Simulation summary

compound  symmetry  case  functional  theoretical lowest direct bandgap [eV]  experiment
ZnTa₂O₆  C2, #5  biaxially strained by +2.4% in the (001) plane  r2SCAN  4.356  unstrained ZnTa2O6 (Pbcn): band gap = 4.36 eV